Simulation summary

CoAuIn2 (Cmmm) by DFT-PBEsol -> volume 19.7 Å³/atom
rhombohedral Sn3GeTe3Se (R3m, No. 160) by PET-OMat-S (machine-learned potential) -> volume 31.6 Å³/atom
orthorhombic vanadium tungsten silicide VWSi4 (Cmmm, No. 65), (100) surface plane, 11.2 Å film by DFT-r2SCAN -> surface energy 2.31 J/m2
Zn6SeSTe4 (C222) by PW91 -> mean electron effective mass 0.09 m_e
cubic niobium monocarbide by DFT-PBEsol -> lattice constant a 4.447 Å, density 7.923 g/cm³, mean distance to the nearest neighbour 2.224 Å, shortest distance between two atoms 2.224 Å; vs experimental value: a = 4.466 Å, density = 7.82 g/cm³ (cubic, 298 K)
tetragonal Pb3STe2 (I4/mmm, No. 139) by MACE-MPA-0 (machine-learned potential) -> lowest optical phonon at the zone centre (negative if imaginary) -83.22 cm⁻¹
hexagonal zirconium aluminum nitride Zr2AlN (P6_3/mmc, No. 194) by DFT (LDA) (remark: doubtful: it includes the strain energy of another functional's geometry) -> formation energy -1.38 eV/atom
TiSnO4 (P63mc) by DFT-HSE06 -> calculated band gap 5.67 eV
alpha-dicobalt silicide, (100) surface plane, 9.8 Å film by DFT-r2SCAN (remark: doubtful: it includes the strain energy of another functional's geometry) -> surface energy 2.28 J/m2
monoclinic Li2GeS3 (lithium metathiogermanate) (Cc, No. 9) by PET-MAD-S 1.6 (machine-learned potential) -> volume 20.3 Å³/atom
monoclinic HfTiO4 (hafnium titanate) (Pc, No. 7), (010) surface plane, 5.0 Å film by DFT-PBE -> surface energy 0.68 J/m2
vacancy-ordered double perovskite Rb2SnBr6 (Fm-3m), (111) surface, 12.3 Å film by PBE0@PBE -> calculated smallest direct gap 3.328 eV
corundum-type indium(III) oxide (R-3c, No. 167), (0001) surface plane, 9.8 Å film by DFT-r2SCAN -> surface energy 1.36 J/m2
rhombohedral sodium lithium niobium oxide NaLiNb2O6 (R3, No. 146) by r2SCANh -> calculated band gap 5.28 eV
orthorhombic scandium indium gallium nitride Sc2InGaN4 (Pmm2, No. 25) by DFT-PBE -> lattice constant a 3.207 Å, lattice constant b 4.555 Å, lattice constant c 6.320 Å
monoclinic hafnium titanium sulfide HfTiS4 (C2/c, No. 15) by PBE+D3(BJ) -> calculated smallest direct gap 0.421 eV
rhombohedral Hf4C3N (R-3m, No. 166), sulfur substitutional on carbon (S_C) (site 2 of 2), 1 in 12 by DFT-PBEsol -> density of states within about 0.4 eV of the Fermi level 0.206 states/eV per atom
HfZrGe2S2 (P4mm), neutral Hf vacancy, 24-atom cell by DFT-PBE -> mean outward shift of the defect site's first shell of neighbours 0.009 Å, largest shift of a host atom 0.113 Å
hexagonal tantalum niobium carbide TaNbC2 (P-6m2, No. 187), (11-20) surface plane, 9.0 Å film by PET-MAD-S 1.6 (machine-learned potential) -> surface energy 2.81 J/m2
rhombohedral mercury zinc sulfide HgZnS2 (R3m, No. 160), (11-20) surface plane, 4.0 Å film by PBE+D3(BJ) (remark: doubtful: it includes the strain energy of another functional's geometry) -> surface energy 0.37 J/m2
trigonal intermetallic Al2Cu (P-3m1, No. 164), neutral copper interstitial (Cu_i), under +2% of biaxial strain in the (0001) plane ({111} on the underlying cubic axes), 27-atom cell by DFT-PBEsol (remark: doubtful) -> density of states within about 0.4 eV of the Fermi level 0.298 states/eV per atom
CuSe2 (Pnnm), (100) surface, 7.5 Å film by r2SCAN+rVV10 -> work function 5.15 eV
Sn3SiC4 (P-43m), P substituting for C, 1 in 16 by DFT-PBEsol -> substitution energy 0.50 eV
hexagonal zirconium titanium silicide Zr3Ti2Si3 (P6_3/mcm, No. 193), neutral vacancy on the zirconium sublattice (V_Zr), 32-atom cell, from the pure elements by DFT-PBEsol -> formation energy 4.13 eV